Calculated properties

- amorphous-phase InGaZnO4, O atom (neighbours Ga at 1.91 Å (which has 5 O), Zn at 2.01 Å (4 O), In at 2.17 Å (5 O), In at 2.21 Å (5 O); 2.6 Å from the defect) at an O vacancy (charge +2; the missing O was bonded to 2 In, 1 Ga and 1 Zn; nearest metals In at 2.3 Å, Zn at 2.4 Å, In at 2.5 Å, Ga at 2.8 Å and Zn at 3.3 Å): r2SCAN with half a core hole (remark: such values missed their lab check; a learned potential made the glass) change in oxygen K-edge X-ray absorption onset energy from that of the same atom without the defect 0.05 eV, ΔE_centroid (O K-edge XAS, relative to the same atom without the defect) -0.17 eV